## amorphous-phase InGaZnO₄, O atom (neighbours Zn at 1.89 Å (which has 3 O), Zn at 1.98 Å (4 O), Zn at 2.00 Å (4 O), Zn at 2.00 Å (4 O)), defect-free, melt-quenched sample 1, broadened by 1 eV, energy scale aligned to the experimental peak of ZnO
r²SCAN with half a core hole results
remark: such values missed their lab check; a learned potential made the glass
oxygen K-edge photoabsorption onset (defined by σ reaching 0.25 Mb): 531.77 eV
centroid energy of the O K-edge absorption spectrum between 528 and 548 eV: 539.05 eV
energy of the 1st of 2 peaks in the oxygen K-edge X-ray absorption spectrum: 537.8 eV
O K-edge absorption peak energy (2nd of 2 peaks): 544.9 eV